Calculated properties

- an O vacancy with added 2 H near the interface of amorphous SiO2 on amorphous InGaZnO4 (model 2), 1.3 Å into the amorphous InGaZnO4 from interface 2: DFT-HSE06 (remark: one site in one model; a lower structure may be missing; not checked against measurements) binding energy of 2 H atoms relative to separate interstitials 5.0 Å into amorphous InGaZnO4 (positive if bound), Fermi level at the amorphous InGaZnO4 conduction-band edge 0.49 eV